Calculated properties

silicon carbide (SiC) (F-43m, No. 216), Si-site Nb at the 90° C-core Shockley partial, Burgers vector 1/6⟨112⟩, line along ⟨110⟩, glide plane (111), core structure: glide set, with the double-period reconstruction, one defect per 12.3 Å of line; dielectric-dependent r²SCAN hybrid on r²SCAN geometries (remark: the same calculation in r2SCAN missed its lab check in Si); defect–dislocation interaction energy at defect charge q = +1, with attraction counted as positive 0.99 eV
Si (Fd-3m), interstitial Au at the perfect 60° dislocation, Burgers vector 1/2⟨110⟩, line along ⟨110⟩, glide plane (111), core structure: glide set, with a 5/7 ring and its core atoms paired along the line, one defect per 15.4 Å of line; dielectric-dependent r²SCAN hybrid on r²SCAN geometries (remark: the same calculation in r2SCAN missed its lab check); defect–dislocation interaction energy at defect charge q = +1, with attraction counted as positive 1.89 eV
gallium arsenide (GaAs) (F-43m, No. 216), Mn_Ga at the As-core Lomer edge dislocation, Burgers vector 1/2⟨110⟩, line along ⟨110⟩, glide plane (001), core structure: 5/7 ring, one defect per 16.0 Å of line; HSE06 on r²SCAN geometries (remark: the same calculation in r2SCAN missed its lab check in Si; includes the potential of a charged line, which depends on the cell; the crystal between the cell's cores is strongly sheared); binding energy to the dislocation (positive = attractive) at a Fermi level 0.28 eV above the VBM 1.13 eV; binding energy to the dislocation (positive = attractive) at a Fermi level 0.69 eV above the VBM 1.13 eV